At the RPBE + transition-state theory with r2SCAN vibrations level, Al6Re in Cmcm (0.2 at.% excess Al) (remark: the same calculation in r2SCAN missed its lab check on diffusion in compounds; a lower path may exist; may depend on the cell's size) shows an Ea of Re net-transport diffusivity (not tracer) at 300 °C, ∥ c of 3.57 eV, a log₁₀ of the c-axis Re diffusivity for net mass transport (not the tracer diffusivity) in cm²/s at 100 °C of -50.9, a log₁₀ of the c-axis Re diffusivity for net mass transport (not the tracer diffusivity) in cm²/s at 300 °C of -34.0 and a log₁₀ of the c-axis Re diffusivity for net mass transport (not the tracer diffusivity) in cm²/s at 400 °C of -29.4.